Calculated properties

Task: estimate the r2SCAN result for vacancy-mediated migration of Sc in hexagonal Ti2AlC (P63/mmc, No. 194) (replacing aluminum, with an aluminum-site vacancy as its partner) (remark: a structure wasn't relaxed in its final electronic state).
Answer: Q_Bader(Sc), lowest-energy state 0.86 e, Sc magnetic moment in the lowest-energy configuration 0.24 μ_B, ground-state relaxation volume 5.8 Å^3, d_min(Sc-Ti) in the lowest-energy configuration 2.93 Å and d_min(Sc-Al) in the lowest-energy configuration 3.06 Å

Q: What does optB86b-vdW on r2SCAN geometries give for vacancy-mediated migration of Bi in cubic Cu (Fm-3m, No. 225) (replacing copper, with a copper-site vacancy as its partner) (remark: not checked against measurements)?
A: The migration barrier in all three dimensions is 0.84 eV, the peak energy of the highest impurity–vacancy exchange step, measured from the most strongly bound impurity–vacancy pair is 0.24 eV and the vacancy–solute binding energy, positive for attraction is 0.59 eV.

Q: What does HSE06 on r2SCAN geometries give for an H atom (neighbours Zn at 1.62 Å (which has 3 O), Zn at 1.83 Å (4 O); nearest O at 2.60 and 2.64 Å) at interstitial H (charge -1; as H on metal; nearest metals Zn at 1.6 Å, Zn at 1.8 Å, Ga at 2.5 Å, Zn at 3.1 Å and Zn at 3.3 Å) in amorphous In-Ga-Zn oxide (In:Ga:Zn = 1:3:6) (remark: such values missed their lab check, which had only other elements; a learned potential made the glass; usually not the lowest form at this charge)?
A: The ²H quadrupole coupling constant C_Q is 0.048 MHz and the asymmetry parameter of the nuclear quadrupole interaction is 0.77.

Task: estimate the DD-r2SCAN result for vanadium replacing Y in bixbyite Y2O3 (Y site surrounded by 6 O atoms averaging 2.28 Å away, m_tot(q = +1) = 1 μB, m_tot(q = 0) = 2 μB).
Answer: (+1/0) donor level above the valence band 2.94 eV and donor ionization energy (+1/0) 3.88 eV

Q: What does r2SCAN give for O interstitial near the Al2O3–Ge(001) interface (6.7 Å into the Ge from interface 2, the lower (001) face of Ge against Al2O3, bonded to 2 Ge at charge 0, Fermi level at the VBM of Ge, against O2 molecules) (remark: one site in one model; not converged with the cell's size; not checked against measurements)?
A: The formation energy, charge state 0 is -1.64 eV.

Task: estimate the HSE06 result for Li replacing Pb (Li_Pb) in B1 PbS.
Answer: nearest-neighbor Li-S distance (charge state -1) 2.56 Å and off-centre displacement of the Li atom at charge -1 0.51 Å

Task: estimate the harmonic transition-state theory on rev-vdW-DF2 result for the reaction SiH3CH3* → CH3* + SiH3* on Si-terminated MnP-type RhSi(011) (axes b < a < c) precovered with 4.4 CH2CHCH2 per nm² (in-plane cell area 1.58 nm²) (remark: this method missed its lab check on clean surfaces' barriers; the layer rearranges into a higher form than its reference, and a lower one may exist; the barrier may be too high, as the path starts above the reactants' lowest state).
Answer: lg(k_rev/s⁻¹) at 300 °C, site-normalised, unit coverages -24.0

Q: What does LAK on r2SCAN geometries give for an O atom (bonded to 3 In and 1 Zn; 2.85 Å from the defect) at interstitial H (charge -1; as a hydroxyl; nearest metals In at 2.4 Å, Zn at 2.5 Å, In at 2.7 Å, In at 2.9 Å and In at 2.9 Å) in amorphous indium zinc oxide with an atomic In:Zn ratio of 5:1 (remark: such values missed their lab check; a learned potential made the glass; it may ionize in a larger cell; metals trap two of the electrons, and in HSE06 such forms are almost never as stable as charge +1)?
A: The ¹⁷O quadrupole coupling constant (C_Q) is 2.56 MHz.

Task: estimate the HSE06 result for F on O's site next to Hf on Zr's site in monoclinic ZrO2 (P21/c) (charge 0, spin 1/2, on the O site with 3 Zr at a mean 2.09 Å, about C1 symmetry, nucleus: Zr with 6 O at 2.12 to 2.26 Å and 1 F at 2.23 Å, with the most spin) (remark: hardly checked against measurements for such a metal; much of the isotropic part may be the PAW potential's error; the isotropic part is numerically unsure by about 3 MHz; the orbital term is left out, and may be large; the isotropic part lacks core polarization).
Answer: zirconium-91 principal hyperfine coupling (smallest in magnitude) 54.5 MHz, intermediate-magnitude principal value of the ⁹¹Zr hyperfine tensor 84.4 MHz and A(⁹¹Zr) principal value (largest in magnitude) 102 MHz

Task: estimate the PW6B95-D3(BJ)//ωB97X-D3(BJ) result for the metathesis reaction Ni(CH2CHCH2)2 + SiCl(CH3)3 → Ni(CH2CHCH2)Cl + Si(CH2CHCH2)(CH3)3 in the gas phase (remark: not checked against measurements).
Answer: enthalpy of reaction at 298 K 86.5 kJ/mol

Q: What does RPBE give for KTaO3 (Pm-3m) (cubic perovskite structure, in tension along [111], other stresses relaxed) (remark: past the first instability in r2SCAN)?
A: The tensile Cauchy stress σ at a strain of 30% is 54.6 GPa, the tensile Cauchy stress σ at a strain of 32.5% is 57.1 GPa, the tensile Cauchy stress σ at a strain of 35% is 59.2 GPa, the tensile Cauchy stress σ at a strain of 37.5% is 61.0 GPa, the tensile Cauchy stress σ at a strain of 40% is 62.3 GPa and the tensile Cauchy stress σ at a strain of 42.5% is 63.1 GPa.

Task: estimate the optB88-vdW//rev-vdW-DF2 result for the elementary step IrCl3* + B* ⟶ IrCl2* + BCl* on B-precovered Ir(111) at 21.3 B per nm² (in-plane cell area 1.03 nm²) (remark: the same calculation in rev-vdW-DF2 missed its lab check on clean surfaces' barriers; the surface itself rearranges; it may split as it lands; the saddle has no imaginary mode on a rigid slab; the layer rearranges into a higher form than its reference, and a lower one may exist; the search may have missed a lower arrangement of the layer; the barrier may be too low, as DFT didn't follow the whole path).
Answer: barrier height from the separately adsorbed reactants 0.17 eV

Q: What does r2SCAN with half a core hole give for the O atom (of those within 4 Å) whose 1s level changes most at an O vacancy (charge 0) in amorphous In2O3 (remark: such values missed their lab check; a learned potential made the glass; most sites may ionize in a larger cell; some sites aren't minima in HSE06; some sites include a lasting rearrangement of the glass)?
A: The mean change in the oxygen K-edge X-ray absorption onset energy of the same atom on introducing the defect (21 sites) is -0.40 eV, the lowest value over 21 sites of the oxygen K-edge X-ray absorption onset shift, referenced to the same atom without the defect is -0.98 eV, the shift of the O K-edge absorption threshold with respect to the same atom in the absence of the defect, maximum across 21 sites is 0.20 eV, the 1σ spread in the O K-edge onset shift across 21 sites is 0.34 eV, the per-atom defect-induced shift of the O K-edge onset, averaged over the 8 O sites coordinated by 3 In is -0.40 eV and the per-atom defect-induced shift of the O K-edge onset, averaged over the 13 O sites coordinated by 4 In is -0.40 eV.

Task: estimate the HSE06 result for the Cd-Ga pair (Cd_Ga–Ga_i) in hexagonal GaN (charge +1, spin 1/2, about Cs symmetry, nucleus: N with 5 Ga at 2.00 to 2.17 Å, 2.02 Å from the atom with the most spin, mean of 2 alike) (remark: this charge is never the stable one).
Answer: ¹⁴N principal hyperfine coupling constant (smallest in magnitude) 31.4 MHz, nitrogen-14 hyperfine interaction tensor eigenvalue with the middle absolute value 31.5 MHz, ¹⁴N HFC tensor principal value of greatest magnitude 39.8 MHz and core polarisation term of the ¹⁴N isotropic HFCC -2.15 MHz

Task: estimate the PBEsol result for the band of the rock of NH2 bonded to Si (one mode per cell) at the reacting site after the step N-HfCl2(NH2)* + NH3 → N-HfCl(NH2)2* + HCl (earlier: HfCl4 binds at N-H and loses Cl as HCl, then NH3 replaces the grafted group's Cl with NH2, releasing HCl) on β-Si3N4(0001) surface terminated with 6.0 NH2 and 6.0 NH per nm² (in-plane cell area of 1.5 nm²) (remark: not checked against measurements; the product may have lower forms; less sure, as it couples to atoms that were held; rough, from few k-points).
Answer: IR intensity per cell summed over both in-plane directions 66 km/mol

Task: estimate the HSE06 on r2SCAN+rVV10 geometries result for Al/Mo co-substituted Pca2₁ Hf0.5Zr0.5O2 (Al on 12.5% of cation sites, Mo on 6.25% of cation sites) (σ = 0, Hf13Zr13Al4Mo2O64 SQS (one configuration), homogeneous P reversal through Pbcm, O anions traversing the metal planes).
Answer: calculated band-gap energy (at the transition state) 2.25 eV

Task: estimate the r2SCAN+rVV10 result for the band of the antisymmetric C-H stretch of CH3 bonded to three Ru (4 modes per cell) at the reacting site before the step AlMe2* → AlMe* + Me* (earlier: AlMe3 monomer dissociates at its bond to Me) on bare ruthenium (0001) substrate (in-plane cell area of 1.0 nm²) (remark: one Me had left the Al atom beforehand, which the equation doesn't show; other bonds also changed, which the equation doesn't show).
Answer: average bond length for the stretching mode 1.116 Å and Cartesian force constant of the bonded pair projected onto the bond axis 24.7 eV/Å²

Q: What does r2SCAN+rVV10 with PBEsol's Born charges and ε∞ give for (La, Cl) co-doped anatase TiO2 (1 La_Ti + 1 Cl_O in 16 f.u.) (most stable ordering identified (P1), optimized at zero stress, undistorted anatase axes labeled so that a ≤ b, single-domain state at 0 K and fixed strain) (remark: this method missed its lab check; the cell is polar, so this may be a frozen ferroelectric's response)?
A: The differential permittivity along b averaged over fields from −1 to +1 MV/cm is 41.8, the field-induced polarization at 1 MV/cm along the b axis, for the stiffer field polarity is 3.55 μC/cm², the energy storage density at 1 MV/cm along b, in the stiffer direction is 1.75 J/cm³, the induced dipole moment per unit volume at 1 MV/cm along the dielectrically softer sense of b is 3.67 μC/cm² and the stored energy density at 1 MV/cm along the b axis for the softer field polarity is 1.83 J/cm³.

Task: estimate the PBEsol on HSE06 geometries result for the Y-H pair (Y_Hf–H_i) in hafnon (HfSiO4) (charge -1, spin 1/2, about C1 symmetry, nucleus: O with 1 Si at 1.65 Å and 2 Hf at 2.13 to 2.20 Å, 2.11 Å from the atom with the most spin) (remark: this charge is never the stable one; the sign means little, as η is near 1).
Answer: electric quadrupole interaction constant eQV_zz/h of O-17 2.52 MHz

Task: estimate the r2SCAN+rVV10 result for the reaction ZrCp(NMe2)3 → Zr(C5H5)(NMe2)2* + NMe2* (dissociative adsorption) on bare monoclinic HfO2(-111) (1.31 nm² cell) (remark: this method missed its lab check on barriers; a more strongly bound state lies off this path).
Answer: ΔE‡ (from the adsorbed state) 0.84 eV and energetic span of the reaction path (largest rise from any state to a later one) 0.84 eV

Q: What does r2SCAN ΔSCF on r2SCAN+rVV10 geometries give for a surface Ti atom (bonded to 8 Si, and to Cl of the adsorbate; 0.1 Å above the adsorbate-free surface's top heavy atom; one of 2 alike) beside reacted SiCl2 (split into Si (on Si and Ti) and 2 × Cl (on Ti)) on bare C54-phase TiSi2(001) (adsorbate coverage of 0.64 per nm²) (remark: its lab check passed, but had no case like this; the thin slab distorts; the surface is metastable, as it has a lower form; its calibration, in a metal, may not carry over; other products may be lower)?
A: The Ti 2p3/2 binding energy (referenced to the Fermi level, calibrated to one measured line) is 454.23 eV.

Task: estimate the rev-vdW-DF2 result for an ordered monolayer of the phosphonic acid C8H19O3P (R-PO(OH)2 → RPO3H* + ½ H2, R = octyl) on adsorbate-free Re(0001) surface (grafting density 5.08 molecules/nm², 1 per simulation cell) (remark: this kind of calculation missed its lab check; such changes were mostly too negative).
Answer: work function change upon coating -2.76 eV

Task: estimate the DD-PBE0 on HSE06 geometries result for Rh replacing Si (Rh_Si) in 4H-SiC (4H polytype, charge 0, spin 1/2, on the hexagonal site of Si, about Cs symmetry, nucleus: Rh with 4 C at 1.98 to 2.06 Å, part of the defect and with the most spin) (remark: transition-metal guests' couplings missed their lab check; the orbital term is left out, and may be large).
Answer: ¹⁰³Rh isotropic hyperfine parameter a 18.3 MHz and anisotropic ¹⁰³Rh hyperfine constant b (A∥ = a + 2b) -22.4 MHz

Task: estimate the LAK with a full core hole on r2SCAN geometries result for an O atom (neighbours Ga at 1.87 Å (which has 4 O), In at 2.20 Å (6 O), Zn at 2.22 Å (5 O), In at 2.24 Å (6 O)) in amorphous In-Ga-Zn oxide (In:Ga:Zn = 2:3:1) (defect-free, quenched sample 7, 1 eV broadening, energy scale calibrated to ZnO's measured peak) (remark: such values missed their lab check; a learned potential made the glass).
Answer: O K-edge XAS peak position (5th of 5 peaks) 545.2 eV

Q: What does r2SCAN+rVV10 give for an α-In2Se3-type monolayer of In2SSe2 (Se-In-S-In-Se from the bottom) (in a form with sixfold metals and the middle anion centred (AbCaB), on its own relaxed lattice) (remark: not checked against measurements)?
A: The energy measured from that of the polar configuration is 118.18 meV per 5-atom cell.

Task: estimate the RPBE//rev-vdW-DF2 result for the reaction SiCl4* → SiCl3* + Cl* on Ru/Si-terminated CsCl-type RuSi(110) precovered with 14.4 Si per nm² (in-plane cell area 0.97 nm²) (remark: not checked against measurements; the surface itself rearranges).
Answer: reaction energy with each species adsorbed separately -0.61 eV

Q: What does r2SCAN give for an O atom (of a hydroxyl; neighbours Zn at 1.97 Å (which has 4 O), Zn at 2.01 Å (4 O), Zn at 2.02 Å (4 O); H at 1.032 Å; 1.03 Å from the defect) at interstitial H (charge +1; as a hydroxyl; nearest metals Zn at 2.3 Å, Zn at 2.3 Å, Zn at 2.6 Å, Zn at 2.6 Å and Zn at 2.7 Å) in amorphous indium zinc oxide with an atomic In:Zn ratio of 1:5 (remark: not checked against measurements; a learned potential made the glass; without the cell's charged background, about 0.2 eV higher per unit of positive charge; with the core hole its sign may differ)?
A: The initial-state contribution to the O 1s binding energy shift from the average over O atoms in the defect-free film is 0.37 eV and the ΔE_B(O 1s, initial state) with respect to the same site in the defect-free cell is 0.72 eV.

Task: estimate the detailed balance with unit sticking on optB88-vdW//rev-vdW-DF2 result for AlHI2/D0_23-ZrAl3(110) (Al-terminated) (remark: the same calculation in rev-vdW-DF2 missed its lab check on binding energies).
Answer: log₁₀ of the desorption rate coefficient in s⁻¹ at 200 °C -8.5, log₁₀ of the desorption rate coefficient in s⁻¹ at 300 °C -4.0 and log₁₀ of the desorption rate coefficient in s⁻¹ at 400 °C -0.9

Q: What does r2SCAN give for the Sb-F pair (Sb_Si–F_i) in zinc-blende Si0.5Ge0.5 (an ordered alloy, charge 0, Cs symmetry, local vibrational mode: the highest of 5 found about its light atoms, mostly of atoms other than the defect's F) (remark: the defect has a further local mode, which wasn't calculated)?
A: The Δω_harm (²⁸Si→³⁰Si, one Si at 1.84 Å from defect F) is -5.4 1/cm.

Q: What does RPBE ΔSCF on r2SCAN+rVV10 geometries give for a C atom (bonded to H and 2 C, and to Rh of the surface; one of 3 alike) of intact adsorbed pyridine on bare Rh(111) slab (adsorbate coverage of 1.01 per nm²) (remark: not checked against measurements)?
A: The core-level C 1s binding-energy shift (relative to C bonded to H and 2 C in gaseous pyridine, a mean over 3 such atoms, after adding the adsorbate-free surface's work function) is -1.56 eV.

Task: estimate the PBE0-D3(BJ)//ωB97X-D3(BJ) result for the gas-phase protolysis ScCp2Cl + HI → ScCpClI + CpH (remark: the same calculation in ωB97M-V missed its lab check on activation energies; the saddle lies below the separated products).
Answer: enthalpy of activation at 298 K (singlet pathway, from separated reactants) -7.4 kJ/mol

Q: What does r2SCAN ΔSCF on r2SCAN+rVV10 geometries give for an O atom (in HO2; bonded to O, and to Ga of the surface; accepting an H bond from O) of the adsorbed product of the step OH* + H2O2 → OOH* + H2O on hydroxylated β-Ga2O3(010) surface with 5.8 terminal and 5.8 bridging OH groups per nm² (adsorbate coverage of 0.73 per nm²) (remark: its lab check passed, but had no case like this; the product may have lower forms; less sure, as electrons probably drifted into a level that the hole pulls down)?
A: The BE(O 1s) relative to E_vac of the surface prior to adsorption (single-line experimental calibration) is 537.36 eV, the O 1s relative binding energy (substrate line set to zero) is 1.62 eV and the final-state term of ΔE_B(O 1s) relative to the substrate peak is 0.63 eV.